According to r2SCAN+rVV10, C11H13NO (No. 4) has an elastic constant (C11) of 18.1 GPa, an elastic constant (C12) of 9.7 GPa, an elastic constant (C13) of 10.4 GPa, an elastic constant (C22) of 13.5 GPa, an elastic constant (C23) of 9.3 GPa and an elastic constant (C33) of 19.6 GPa.

According to r2SCAN+U, CaFeV(P2O7)2 (No. 1) has an elastic constant (C45) of 2.1 GPa, an elastic constant (C46) of -4.7 GPa and an elastic constant (C56) of 5.0 GPa.

At the r²SCAN level, CaIn2 (No. 194) shows an elastic constant (C11) of 95.8 GPa, an elastic constant (C12) of 39.0 GPa, an elastic constant (C13) of 17.2 GPa, an elastic constant (C33) of 77.9 GPa and an elastic constant (C44) of 39.8 GPa.

According to r²SCAN, Sr3Pt2O6 (C2/c) has an elastic constant (C46) of 3.3 GPa.

According to r2SCAN+rVV10, CaSb2F12 (No. 2) has an elastic constant (C24) of 0.2 GPa, an elastic constant (C25) of -2.3 GPa, an elastic constant (C26) of 2.7 GPa, an elastic constant (C34) of -3.3 GPa, an elastic constant (C35) of 3.0 GPa and an elastic constant (C36) of 4.3 GPa.

At the r²SCAN level, dravite tourmaline NaMg3Al6Si6O18(BO3)3(OH)4 shows an elastic constant (C11) of 317 GPa, an elastic constant (C12) of 107 GPa, an elastic constant (C13) of 49.2 GPa, an elastic constant (C33) of 176 GPa, an elastic constant (C44) of 60.8 GPa and an elastic constant (C14) of -11.8 GPa.

According to r²SCAN, LaAgZnAs2 (No. 156) has an elastic constant (C11) of 129 GPa, an elastic constant (C12) of 45.5 GPa, an elastic constant (C13) of 46.6 GPa, an elastic constant (C33) of 128 GPa, an elastic constant (C44) of 4.2 GPa and an elastic constant (C14) of -2.0 GPa.

At the r²SCAN level, Ca2Pt2Ge (No. 15) shows an elastic constant (C46) of 6.7 GPa.